First-principles data

Q: What does harmonic transition-state theory on optB88-vdW//rev-vdW-DF2 give for the bond scission of adsorbed Al(CH<sub>2</sub>CHCH<sub>2</sub>)(CH<sub>3</sub>)<sub>2</sub> that gives Al(CH<sub>3</sub>)<sub>2</sub>* and CH<sub>2</sub>CHCH<sub>2</sub>* on the Al-terminated (10-11) surface of Ni<sub>2</sub>Al<sub>3</sub> (remark: the same calculation in rev-vdW-DF2 missed its lab check on barriers)?
A: The log10 k<sub>f</sub>(200 °C) in s⁻¹ is 12.4, the log10 k<sub>f</sub>(300 °C) in s⁻¹ is 12.6, the log10 k<sub>f</sub>(400 °C) in s⁻¹ is 12.8, the log10 of the reverse rate coefficient in s⁻¹ per surface site at 300 °C, for unit coverages of the reacting species is 9.7 and the log10 of the reaction probability per incident gas molecule at 300 °C is 0.0.

Task: estimate the r²SCAN on HSE06 geometries result for Ag incorporated on the Ga sublattice in wurtzite gallium(III) nitride (charge +1, spin 3/2, about C3v symmetry, nucleus: Ag with 4 N at 2.14 Å, part of the defect and with the most spin).
Answer: atomic spin population (Voronoi partitioning) 0.552 electrons

Q: What does DFT (r2SCAN) give for a Zn atom (bonded to 3 O and 1 H; to 4 O without the defect; 1.76 Å from the defect) at an O vacancy holding one H (charge +1; as H on metal; the missing O was bonded to 1 Ga and 3 Zn; nearest metals Ga at 1.8 Å, Zn at 2.1 Å, Zn at 2.6 Å, Zn at 2.8 Å and Ga at 3.2 Å) in amorphous Ga-Zn oxide (Ga:Zn = 1:5) (remark: not checked against measurements; a learned potential made the glass; without the cell's charged background, about 0.2 eV higher per unit of positive charge; with the core hole its sign may differ)?
A: The ΔE<sub>B</sub>(Zn 1s, initial state) with respect to the pristine-film Zn average is 0.76 eV and the ΔE<sub>B</sub>(Zn 1s, initial state) with respect to the same site in the defect-free cell is 0.93 eV.

Q: What does optB86b-vdW on r²SCAN geometries give for vacancy-mediated Bi diffusion in orthorhombic ZrSi<sub>2</sub> (zirconium disilicide) (#63) (on Si's site, paired with a Si vacancy, axes c < a < b) (remark: not checked against measurements; activation energies built on it missed their lab check)?
A: The E<sub>m</sub> along [100] is 0.97 eV, the upper bound on the migration barrier within the (010) plane is 0.99 eV, the upper bound on the migration barrier for three-dimensional diffusion is 2.71 eV and the highest transition-state energy among the impurity hops, referenced to the ground-state impurity–vacancy complex is 0.37 eV.

Q: What does RPBE//rev-vdW-DF2 give for the reaction Ru(acac)3(g) + Al(CH3)3(g) → RuAl(s) + Hacac(g) + 2 CH3CCC(CH3)O(g) + 3/2 HCHO(g) + 3/2 CH4(g) + 1/2 H2O(g) (Hacac: acetylacetone (enol), acac: acetylacetonate) (remark: this method missed its lab check, putting depositions too far uphill)?
A: The ΔE<sub>elec</sub> of reaction is 2.10 eV, the reaction free energy at 200 °C with each gas at 1 bar is -1.71 eV, the reaction free energy at 300 °C with each gas at 1 bar is -2.44 eV and the reaction free energy at 400 °C with each gas at 1 bar is -3.16 eV.

Q: What does DFT (r2SCAN) give for polar orthorhombic (Pca21) ZrO2 with Y on 6.25% of the cation sites and Mo on 3.12% of the cation sites (stress-free, one quasi-random Zr29Y2MoO64 cell) (remark: not checked against measurements)?
A: The direction-averaged optical permittivity is 5.08.

Task: estimate the r²SCAN+rVV10 result for the ligand transfer F* + CCl4 → Cl* + CFCl3, which hands Cl to a top In atom (originally bonded to 6 F) on (01-12) InF<sub>3</sub> surface (surface area of 1.17 nm² per cell) (remark: this method missed its lab check on barriers; the saddle may be that of another motion).
Answer: activation energy from the adsorbed state 1.05 eV, E<sub>TS</sub> − E<sub>separated</sub> reactants 0.62 eV and reverse activation energy from the adsorbed products 1.20 eV

Task: estimate the DFT (r2SCAN) result for a Ga atom (bonded to 5 O; 3.38 Å from the defect) at an O vacancy holding two H (charge 0; as two H on metals; the missing O was bonded to 1 In, 2 Ga and 1 Zn; nearest metals Ga at 2.0 Å, Ga at 2.2 Å, In at 2.3 Å, Zn at 2.8 Å and Ga at 3.4 Å) in amorphous 2:3:1 indium-gallium-zinc oxide (remark: not checked against measurements; a learned potential made the glass; with the core hole its sign may differ).
Answer: ΔE<sub>B</sub>(Ga 1s, initial state) with respect to the pristine-film Ga average 0.02 eV and ΔE<sub>B</sub>(Ga 1s, initial state) with respect to the same site in the defect-free cell -0.18 eV

Q: What does DFT-PBEsol give for diffusion of Ag along the (11-21)[1-100] symmetric tilt GB in hcp Ru (remark: the same calculation in r2SCAN missed its lab check)?
A: The diffusion activation energy along [1-100], including any defect formation is 3.45 eV, the diffusion activation energy along [11-2-6], including any defect formation is 3.45 eV, the activation energy in the easiest direction minus the bulk value is -1.66 eV and the difference between grain-boundary and bulk activation energies plus segregation energy (lowest-barrier direction) is -2.13 eV.

Task: estimate the HSE06 on r²SCAN+rVV10 geometries result for wurtzite GaN co-doped with Mg (16.7% of cation sites) and Si (16.7% of cation sites) ((0001) film biaxially strained by -2%, one Ga<sub>32</sub>Mg<sub>8</sub>Si<sub>8</sub>N<sub>48</sub> SQS, P reversal in 48 f.u., lowest path found, path unconstrained).
Answer: calculated band gap (at the transition state) 3.2 eV

Q: What does LAK on r²SCAN geometries give for an O atom (bonded to 2 In and 1 Zn; to 3 In and 1 Zn without the defect; 1.60 Å from the defect) at an O vacancy (charge +2; the missing O was bonded to 3 In and 1 Zn; nearest metals In at 2.3 Å, In at 2.5 Å, In at 2.6 Å, In at 2.8 Å and Zn at 2.9 Å) in amorphous In-Zn oxide (In:Zn = 2:1) (remark: such values missed their lab check; a learned potential made the glass; includes a lasting rearrangement of the glass)?
A: The ¹⁷O quadrupolar coupling constant C_Q is -4.46 MHz.

Task: estimate the rev-vdW-DF2 result for the band of the C-H stretch of CH3 bonded to N (the higher in wavenumber of 2 such; one mode per cell) at the reacting site after the step SiMe2(NMe2)2 → SiMe2(NMe2)* + NMe2* on bare (-111) surface of monoclinic HfO<sub>2</sub> (in-plane cell area of 1.3 nm²) (remark: not checked against measurements; the product may have lower forms).
Answer: absolute IR intensity A per cell (E-field perpendicular to the surface) 0.5 km/mol

Task: estimate the r²SCAN+rVV10 result for the etch step *ZrF4 + HCl(g) → *ZrF4-Cl + H (on 1 O), where Cl is shared with Zr (HCl splitting its H-Cl bond) on m-ZrO<sub>2</sub>(-111) with a fluorinated surface holding 18.0 F atoms per nm² (site Zr initially bonded to O at 1.97, 1.99, 2.24 Å and F at 2.02, 2.07, 2.16, 2.36 Å, 1.33 nm² cell) (remark: the saddle may be that of another motion; the surface is metastable, as it has a lower form; so low a frequency is only rough).
Answer: lower bound for the imaginary wavenumber at the transition state 48 1/cm

Task: estimate the DFT-PBEsol result for the band of the C-H stretch of CH3 bonded to N (the 2nd highest in wavenumber of 3 such; one mode per cell) at the reacting site before the step NMe2* + H* → HNMe2 (earlier: HNMe2 dissociates at a bond to H) on clean Ir(111) surface (in-plane cell area of 1.0 nm²).
Answer: average length of the stretching bonds 1.120 angstrom

Q: What does RPBE//r²SCAN+rVV10 give for the removal of one surface atom as CoBr3(g) on CoSi<sub>2</sub>(111) with Si–Co–Si trilayer termination and 12.8 Br atoms nm⁻² adsorbed on the initially clean surface (surface area of 1.10 nm² per cell) (remark: not checked against measurements; a rebuilt layer, which a real surface needn't reach; an upper bound)?
A: The E<sub>removal</sub> (easiest site found, any ligands from the surface) is 2.46 eV.

Q: What does DFT-PBEsol give for (Lu, Ta) co-doped rutile TiO<sub>2</sub> with 1 Lu and 1 Ta on Ti sites in 16 formula units (single-domain Cm phase, lowest-energy configuration sampled, clamped at its stress-free lattice, 0 K, parent rutile axes ordered a ≤ b) (remark: the same calculation in r2SCAN+rVV10 missed its lab check; the rutile cell can't hold a distortion that may lower it; functionals disagree on how polar it is; undoped rutile TiO2 comes out much too soft)?
A: The minimum eigenvalue of the total (electronic + ionic) dielectric tensor is 197, the middle eigenvalue of the static dielectric tensor is 222 and the largest eigenvalue of the static dielectric tensor is 325.

Task: estimate the r²SCAN-D4/SMD//B3LYP-D4 with no outer waters result for the aqueous conversion of [Ca(HSO4)(H2O)7]⁺ (square antiprismatic, singlet, ligand bound by 1 sulfuryl O, protonated at sulfuryl O) to [Ca(HSO4)(H2O)6]⁺ (dodecahedral, singlet, ligand bound by 2 sulfuryl O, protonated at sulfuryl O) (balanced by liquid water; ligand, in any protonation state: sulfate) (remark: not checked against measurements).
Answer: Gibbs energy change under standard-state conditions at 25 °C 3.3 kJ/mol

Task: estimate the DFT-PBEsol result for the band of the Hf-O stretch of OH bonded to Hf (mixed with the motion of the slab's own bonds; one mode per cell) at the reacting site after the step O-HfBr3* + H2O → O-HfBr2(OH)* + HBr (earlier: HfBr4 binds at O-H and loses Br as HBr) on α-cristobalite SiO<sub>2</sub>(101) surface with 4.9 single silanol groups per nm² (in-plane cell area of 1.6 nm²) (remark: such values missed their lab check in r2SCAN+rVV10; the product may have lower forms; less sure, as it couples to atoms that were held).
Answer: harmonic frequency ω 751 1/cm

Task: estimate the DFT (r2SCAN) result for the recoil ejection of TiO2 from the surface of initially bare TiN(100) slab with O in place of N at 2.8 per nm² (whole-group outward normal kick of TiO<sub>2</sub> (shared ligands counted), surface bonds 3 Ti-N + 8 O-Ti, Ti depth 0.22 Å below the highest atom, 0.71 nm² cell at 0 K).
Answer: mean titanium-nitrogen bond length to the surface before the kick 2.02 angstrom, mean oxygen-titanium bond length to the surface before the kick 2.22 angstrom, pre-kick mean Ti-O bond length in the group 2.19 angstrom, group Bader charge q<sub>Bader</sub> before recoil -1.10 e, initial Bader charge of the Ti recoil atom 1.74 e and mean partial charge from Bader analysis on the nitrogen attached to it before momentum transfer -1.76 e

Q: What does r²SCAN+rVV10 give for polar o-HfO<sub>2</sub> co-doped on the cation sublattice with Y (6.25%) and Nb (6.25%) (polar-phase (001) in-plane lattice, ε<sub>∥</sub> = 0%, this phase in its lowest-energy epitaxial orientation, single quasirandom Hf<sub>28</sub>Y<sub>2</sub>Nb<sub>2</sub>O<sub>64</sub> supercell)?
A: The V/N<sub>cation</sub> is 33.32 Å^3 and the average in-plane stress (positive = tensile, negative = compressive) is 0.0 GPa.

Task: estimate the B3LYP-D4/C-PCM result for the first transition state for Si–Ge bond cleavage in Si(OH)F<sub>2</sub>-GeH<sub>3</sub> (SiGe cluster model) by HF in water (3 further explicit waters, etchant at 1 mol/L, associative path; at this point: Si-F forms and 2 H transfers).
Answer: internuclear distance of the scissile Si–Ge bond to the leaving group 2.372 angstrom, imaginary frequency magnitude 204 1/cm, Si···F distance for the bond being formed 2.286 angstrom and angle of the bond being formed to the leaving-group bond 79 deg

Q: What does RPBE on rescaled r²SCAN geometries give for a free-standing [111] nanowire (d = 2.15 nm) of cubic Al<sub>3</sub>Sc (scandium trialuminide) (#221) (wire stoichiometry Al<sub>113</sub>Sc<sub>38</sub>, 151 atoms in the 1D unit cell, temperature 300 K, axial current flow) (remark: not checked against measurements; the k-mesh may miscount a channel)?
A: The ballistic conductance G<sub>b</sub> with E<sub>F</sub> shifted by -0.2 eV is 8.90 G₀, the ballistic conductance G<sub>b</sub> with E<sub>F</sub> shifted by -0.1 eV is 8.57 G₀, the ballistic conductance G<sub>b</sub> with E<sub>F</sub> shifted by +0.1 eV is 8.76 G₀ and the ballistic conductance G<sub>b</sub> with E<sub>F</sub> shifted by +0.2 eV is 7.86 G₀.

Q: What does r²SCAN+rVV10//rev-vdW-DF2 give for H atom adsorbed on Rh(211) at a C precoverage of 7.5 nm⁻² (in-plane cell area 1.07 nm²) (remark: the same calculation in rev-vdW-DF2 missed its lab check on clean surfaces; the surface itself rearranges; the search may have missed a lower arrangement of the layer; may include a further rebuilding of the surface; the slab's lower magnetic state isn't used)?
A: The formation energy relative to H<sub>2</sub>(g) is -0.73 eV and the weakening of adsorption relative to the clean surface (positive if weaker) is -0.06 eV.

Q: What does rev-vdW-DF2 give for the reaction ZrHCpCl2* + H* → ZrCpCl2* + H2* on Al-terminated D023-ZrAl3(110) (remark: this method missed its lab check; a lower minimum lies just before the saddle)?
A: The activation energy relative to the separately adsorbed reactants is 1.46 eV.